Simulation summary

MACE-MPA-0 (machine-learned potential) predicts that a two-dimensional (2D) nanosheet of SnBiSbTe4 (biaxial strain ε_∥ = +2%) has a strain energy of 4.549 meV per atom and an average in-plane stress (tensile positive) of 1.457 N/m. RPBE gives PdNiGeSi in Pmc21 (+2% biaxial strain in the (001) plane) a density of electronic states g(E) within roughly 0.2 eV on either side of the Fermi level of 0.312 states/eV per atom. DFT-r2SCAN predicts that Sc2InAl2N5 in R3m (R3m order with 12% unlike pairs) has a directional harmonic mean hole mass ⟨1/m_h*⟩⁻¹ of 0.818 mₑ. DFT-PBEsol predicts that the Mg-Hg compound Mg3Hg in Pm-3m (in the Mg3In lattice) has a density of electronic states g(E) within roughly 0.2 eV on either side of the Fermi level of 0.412 states/eV per atom, a Voigt–Reuss–Hill shear modulus of 14.99 GPa, a Hill-averaged Young's modulus of 39.21 GPa, an elastic stiffness constant C11 of 48.19 GPa, an elastic stiffness constant C12 of 26.97 GPa and an elastic stiffness constant C44 of 18.89 GPa. EAM (force field) predicts that AgCuAl in P3m1 has an elastic stiffness constant C44 of 32.80 GPa, a VRH Poisson's ratio of 0.360, a longitudinal wave velocity of the polycrystalline aggregate of 4.874 km s⁻¹, a polycrystalline transverse sound velocity of 2.282 km s⁻¹ and an elastic Debye temperature θ_D of 307.7 K. DFT-PBEsol predicts that TaNbSiGe in Pmm2 (at 3 gigapascals) has an atomic volume of 15.8 A^3/atom. DFT-PBE predicts that t-hafnia (remark: doubtful: it includes the strain energy of another functional's geometry) has an energy difference ΔE with respect to the P21/c phase of 60.08 meV per atom. DFT-PBEsol predicts that Al3NPAs in P3m1 (uniaxial strain ∥ [0001]: -1.2%) (remark: doubtful: the k-mesh, or the interpolation on it, may be too coarse) has a mean nearest-neighbour distance of 2.143 Å, a minimum distance from P to its nearest neighbors of 2.290 Å and a distance from phosphorus to the furthest atom in its first coordination sphere of 2.334 Å. PBE+D3(BJ) predicts that the zirconium titanium sulfide ZrTiS4 in P-6m2 has a ρ_calc of 3.708 g/cm³, a mean nearest-neighbour distance of 2.506 Å, an a-axis lattice constant of 3.433 Å, a cell length c of 11.73 Å and a mean distance d_avg of the 6 nearest atoms from the Ti site of 2.465 Å. PBE0@PBE predicts that the indium aluminum gallium sulfide In2AlGaS6 in R3 has a theoretical minimum direct band gap of 2.345 eV. DFT-PBEsol predicts that BaMnWHfO6 in F-43m (remark: doubtful) has a density of electronic states g(E) within roughly 0.2 eV on either side of the Fermi level of 0.808 states/eV per atom and a spin polarization P close to the Fermi level of 33.71 %. PET-OMat-S (machine-learned potential) predicts that AgInAsCl in I212121 has a Voigt–Reuss–Hill shear modulus of 9.05 GPa and a Hill-averaged Young's modulus of 21.79 GPa.